Calculated properties

Mn3RuSb4 (P-3m1) | r²SCAN+rVV10 | crystallographic density Dx 7.53 g/cm3 | atomization energy per atom 3.76 eV/atom | N(EF) 0.457 per eV per atom
Ni2NbO5 (P2/c) | r²SCAN+U | crystallographic density Dx 5.68 g/cm3 | energy above the lowest-energy combination of other phases 23 meV per atom
manganous oxide (P63/mmc) | r²SCAN+U | crystallographic density Dx 5.36 g/cm3 [measured: MnO (manganosite, Fm-3m): density 5.46 g/cm³]
HfSe(P2Se6) (P1) | r²SCAN+rVV10 | crystallographic density Dx 4.78 g/cm3 | energy above the lowest-energy combination of other phases -6 meV per atom | atomization energy per atom 3.79 eV/atom
KSbN2 (I-42d) | r²SCAN+rVV10 | crystallographic density Dx 4.52 g/cm3 | energy above the lowest-energy combination of other phases 336 meV per atom | atomization energy per atom 3.30 eV/atom
NiZrSe5 (P21/m) | HSE06+D3 | crystallographic density Dx 6.27 g/cm3
Sn(OH)Br (R3m) | r²SCAN+rVV10 | crystallographic density Dx 4.52 g/cm3 | energy above the lowest-energy combination of other phases 148 meV per atom | atomization energy per atom 3.47 eV/atom
ZnMnO2 (Pca21) | r²SCAN+U | crystallographic density Dx 5.03 g/cm3
BaTi2PdAs4 (Pbcm) | r2SCAN meta-GGA | crystallographic density Dx 6.06 g/cm3 | energy above the lowest-energy combination of other phases 86 meV per atom | atomization energy per atom 4.28 eV/atom | N(EF) 0.33 per eV per atom
ZrV2S5 (C2) | r²SCAN+rVV10 | crystallographic density Dx 3.81 g/cm3 | energy above the lowest-energy combination of other phases 50 meV per atom | atomization energy per atom 5.31 eV/atom
ZrTaVO7 (P21/m) | r²SCAN+rVV10 | crystallographic density Dx 4.92 g/cm3 | atomization energy per atom 7.00 eV/atom
Na4WSe4S (P-1), non-spin-polarized | r2SCAN meta-GGA | crystallographic density Dx 3.74 g/cm3 | atomization energy per atom 3.47 eV/atom
CoPd2Te2 (C2) | r2SCAN meta-GGA | crystallographic density Dx 8.43 g/cm3 | energy above the lowest-energy combination of other phases 99 meV per atom | atomization energy per atom 3.70 eV/atom | N(EF) 0.43 per eV per atom
Sn2OS3 (C2/m) | r²SCAN+rVV10 | crystallographic density Dx 4.90 g/cm3 | energy above the lowest-energy combination of other phases 65 meV per atom | atomization energy per atom 3.98 eV/atom
Co5Al2Te3 (P-3m1) | r²SCAN+rVV10 | crystallographic density Dx 5.81 g/cm3 | energy above the lowest-energy combination of other phases 137 meV per atom | atomization energy per atom 4.16 eV/atom | N(EF) 0.47 per eV per atom
CoWBO6 (Pna21) | r²SCAN+U | crystallographic density Dx 6.91 g/cm3 | energy above the lowest-energy combination of other phases 172 meV per atom